Crystal	Symmetry	Theory	Formation energy [eV per atom]
InAl3N3Sb	Pm	PBEsol	-0.52